| Crystal | Space group | Case | experiment | Functional | Remark | Result |
|---|---|---|---|---|---|---|
| Be2GeSiN4 | I-4 | (102) surface | - | r2SCAN+rVV10 | may be polar | surface formation energy 2.9 J m-2 |
| MnSiO3 | C2/c | - | MnSiO3 (rhodonite, P-1): density = 3.6 g/cm³ (specific gravity, natural gem mineral) | r2SCAN+U+rVV10 | - | mass density 3.82 g cm⁻³; ΔE vs. competing phases -3 meV per atom |